Simulation summary

r2SCAN+rVV10 run on InGaTeO6 (space group P321) finished: density = 6.72 g/cm³, energy above competing phases = 71 meV/atom, cohesive energy = 4.44 eV/atom
r²SCAN run on Bi₂Re₃O₁₂ (space group I4/mmm) finished: density = 8.72 g/cm³, energy above competing phases = 1 meV/atom, cohesive energy = 5.26 eV/atom, states at Fermi level = 0.12 per eV per atom